DFT results

[GGA-PBEsol] BaSb3 (C2/m), Bi substituting for Sb (3-fold site), 1 in 24: near-Fermi-level density of states (DOS, window half-width ≈ 0.4 eV) = 0.256 states/eV per atom
[GGA-PBEsol] As1 Np1 S1 (P4/nmm, no. 129): near-Fermi-level density of states (DOS, window half-width ≈ 0.4 eV) = 1.716 states/eV per atom, spin polarization ratio near the Fermi energy = 83.87 %, max. atomic spin moment m_s = 3.219 μ_B
[HSE] C1 Ga1 Nb1 Ti1 (P-6m2, no. 187): near-Fermi-level density of states (DOS, window half-width ≈ 0.4 eV) = 0.244 states/eV per atom
[HSE] Ga3 Zn7 (P-1, no. 2), neutral Ga_Zn defect (site 3 of 4), simulation box of 30 atoms: near-Fermi-level density of states (DOS, window half-width ≈ 0.4 eV) = 0.228 states/eV per atom
[GGA-PBEsol] Ni4 O8 Sr1 (R-3m, no. 166), N_O defect (site 2 of 2), 1 of 16 replaced: near-Fermi-level density of states (DOS, window half-width ≈ 0.4 eV) = 0.527 states/eV per atom, spin polarization ratio near the Fermi energy = 39.04 %, net magnetic moment of the simulation cell (spin only) = 2.916 μ_B, max. atomic spin moment m_s = 0.880 μ_B
[HSE12] Al3 Pu1 (Pm-3m, no. 221), neutral Va_Al defect, simulation box of 32 atoms (remark: not the ground state): near-Fermi-level density of states (DOS, window half-width ≈ 0.4 eV) = 0.296 states/eV per atom, spin polarization ratio near the Fermi energy = -6.97 %, net magnetic moment of the simulation cell (spin only) = 41.79 μ_B, max. atomic spin moment m_s = 4.793 μ_B
[BEEF-vdW] Ag1 Cu3 Sb4 Sr2 (C222, no. 21), Ba_Sr defect, 1 of 6 replaced: near-Fermi-level density of states (DOS, window half-width ≈ 0.4 eV) = 0.315 states/eV per atom
[HSE] Ca2Ag4Zn3Al (C222), Li substituting for Zn (8-fold site), 1 in 9 (remark: doubtful): near-Fermi-level density of states (DOS, window half-width ≈ 0.4 eV) = 0.350 states/eV per atom
[revTPSS] P1 Pt6 Y2 (C2/m, no. 12), S_P defect, 25% S substitution: near-Fermi-level density of states (DOS, window half-width ≈ 0.4 eV) = 0.403 states/eV per atom
[HSE] Al4 Pt1 Rh3 (P4/mmm, no. 123), neutral Rh_Al defect (next to 8 Rh), simulation box of 32 atoms: near-Fermi-level density of states (DOS, window half-width ≈ 0.4 eV) = 0.310 states/eV per atom
[GGA-PBEsol] Nb5 O8 Sr1 (P4/m, no. 83), neutral Va_O defect (site 1 of 2), simulation box of 28 atoms: near-Fermi-level density of states (DOS, window half-width ≈ 0.4 eV) = 0.283 states/eV per atom
[HSE] Cu1 S4 Sb1 Sn1 (Imma, no. 74), Pb_Sb defect, 1 of 4 replaced: near-Fermi-level density of states (DOS, window half-width ≈ 0.4 eV) = 0.176 states/eV per atom